Calculated properties

| Crystal | Space group | Functional | Remark | Mixing enthalpy with respect to R$\bar{3}$m Rh$_{3}$In$_{2}$S$_{2}$ and R$\bar{3}$m Rh$_{3}$Ga$_{2}$S$_{2}$ [meV/atom] |
|---|---|---|---|---|
| Rh3InGaS2 | R-3m | PBEsol | doubtful: the cell and its end members may not have kept one structure | 5.862 |